Calculated properties

Compound; Space group; Theory; Remark; Energy of formation [eV/atom]; measured
CoPt2Al4; R-3m; MACE-MPA-0 (machine-learned potential); -; -0.87; -
Ba2SrWO6; C2/m; AM05; -; -2.70; -
Ag2Al2Se3S; C2; rMS-RPBEl; -; -0.60; -
BaMg₄Ga₂Sn; P4/mmm, tetragonal; PET-OMAD-S (machine-learned potential); -; -0.29; -
Ti₃Mo₂Al; P4/mmm, tetragonal; TPSS; -; -0.23; -
FrRb₂TaO₄; I4̄2m, tetragonal; HSE06; -; -2.23; -
SrSiF₆; R3̄, rhombohedral; vdW-DF3-opt1; -; -3.63; -
MoZn₂Ga; P4/mmm, tetragonal; SCAN; doubtful: it includes the strain energy of another functional's geometry; -0.06; -
ordered Mo₀.₂₅W₀.₇₅O₃; P4, tetragonal; PBEsol; -; -2.14; -
MgTiRhTl; F4̄3m, cubic; PBEsol; -; -0.21; -
BaSr₃Li₃AgAs₄; Cm, monoclinic; r2SCAN; -; -1.14; -
Zr₅AlC₂; P6̄m2, hexagonal; r2SCAN; -; -0.66; -
Pt₃Se₂; R32, rhombohedral; r2SCAN; -; -0.10; -
CaPd2Sn; R-3m; PET-MAD-S 1.6 (machine-learned potential); -; -0.75; -
C15 NbCr2; Fd-3m; OFR2; -; 0.00; formation enthalpy = -5 kcal/mol, or -0.0723 eV/atom (298 K)
Zr₂NbAu; P4/mmm, tetragonal; r2SCAN; -; -0.31; -
Ba2LiAuO4; P4/mmm; PBEsol; -; -1.89; -
RbKLi₂S₂; P4mm, tetragonal; PET-OMat-S+D3(BJ) (machine-learned potential); -; -1.35; -
LaPtZn₂; R3m, rhombohedral; rMS-RPBEl; doubtful: it includes the strain energy of another functional's geometry; -0.64; -
Na2H6PtO6; P-3; SCAN+rVV10; -; -1.28; -
Hf3NbC2N2; Cmmm; HSE06; doubtful: it includes the strain energy of another functional's geometry; -1.31; -
ScHOSe; P2₁/m, monoclinic; LDA; doubtful: it includes the strain energy of another functional's geometry; -2.02; -
Ti₂Cu₃Ga; P4/mmm, tetragonal; PBEsol; -; -0.10; -
InAl₃AsSb₃; R3m, rhombohedral; HSE06; doubtful: it includes the strain energy of another functional's geometry; -0.30; -
HgHfPd; P4/nmm, tetragonal; BEEF-vdW; -; -0.30; -
BaPd₂Zn; R3̄m, rhombohedral; SevenNet-l3i5 (machine-learned potential); -; -0.56; -
Hf₂Nb₂N₃; I4/mmm, tetragonal; r2SCAN; -; -1.46; -
RbNa₂OCl; P4/mbm, tetragonal; PBEsol; -; -1.42; -
In₃P₂As; Pmm2, orthorhombic; LDA; doubtful: it includes the strain energy of another functional's geometry; -0.21; -
Ca₅Ga; P4/mmm, tetragonal; r²SCAN+D3(BJ); doubtful: it includes the strain energy of another functional's geometry; -0.16; -
ordered Ta₀.₅Nb₀.₅W₃; P4/mmm, tetragonal; r2SCAN; -; -0.08; -
MgY₂B₆; P6/mmm, hexagonal; r²SCAN+SOC; -; -0.46; -